{"compound": "Ca3Ti2Ir2O12", "space_group": "P1", "method": "r²SCAN+rVV10", "formation energy from the elements [eV atom⁻¹]": -2.48}